Crystal	System	Functional	Remark	¹⁷O C_Q [MHz]	Electric field gradient asymmetry parameter
InGaZnO$_{4}$ with an amorphous structure	O atom (bonded to 3 In and 1 Zn; 2.86 Å from the defect) at interstitial H (charge -1; as a hydroxyl; nearest metals Zn at 2.4 Å, Ga at 2.4 Å, Zn at 2.7 Å, In at 3.1 Å and In at 3.3 Å)	r²SCAN	such values missed their lab check; a learned potential made the glass; metals trap two of the electrons, and in HSE06 such forms are almost never as stable as charge +1; includes a lasting rearrangement of the glass	-1.99	0.60